Calculated properties

oxygen vacancy in amorphous Ga–Zn–O (Ga:Zn = 1:5), averaged across samples by DFT-r2SCAN (remark: a learned potential made the glass; not checked against measurements) -> long-range migration barrier from the deepest site (charge +2) 1.43 eV